DFT results

Calculations on an isolated system of one neutral chromium atom and one neutral niobium atom (zero of energy at infinitely separated atoms, lowest electronic state obtained) with scalar-relativistic PBE0 (remark: not checked against measurements) yield an interaction energy ΔE_int at 1.2 Å of 30.80 eV, an interaction energy ΔE_int at 1.3 Å of 16.29 eV, an interaction energy ΔE_int at 1.4 Å of 7.872 eV, an interaction energy ΔE_int at 1.5 Å of 3.346 eV, an interaction energy ΔE_int at 1.6 Å of 1.253 eV and an interaction energy ΔE_int at 1.8 Å of -0.637 eV. With RPBE//rev-vdW-DF2, we obtain for the reaction Ir(MeCp)(chd)* → Ir(cyclo[C(CH2)CHCHCHCH])(chd)* + H* on Ir(111) precovered with 1.2 (MeCp) per nm² (1.61 nm² cell, chd: 1,3-cyclohexadiene) (remark: the reactant is unbound in this method, so this means little) a barrier height from the adsorbed reactant to the transition state of 1.14 eV. With HSE06, we obtain for a cobalt interstitial defect in monoclinic HfO2 (charge +3, spin 1, about Ci symmetry, nucleus: Hf with 7 O at 2.03 to 2.24 Å, 3.0 Å from the atom with the most spin, mean of 2 alike) (remark: hardly checked against measurements for such a metal; the isotropic part lacks core polarization) a ¹⁷⁷Hf isotropic hyperfine parameter a_iso of 6.95 MHz and a ¹⁷⁷Hf anisotropic hyperfine parameter b (A∥ = a + 2b) of 0.58 MHz. With r²SCAN+rVV10, we obtain for the etch step (*O)2SiF2 + CF2(g) → (*O)SiF2-CF2-*O (CF2 inserting into the Si-O back bond) on α-quartz SiO2(0001) with 9.7 F per nm² (1.44 nm² cell) (remark: charges from the smooth valence density) a net Bader charge on the atoms originating from the gas at the transition state of -0.18 e and a combined Bader charge of the atoms originally in the gas phase, with the products still adsorbed of -0.10 e.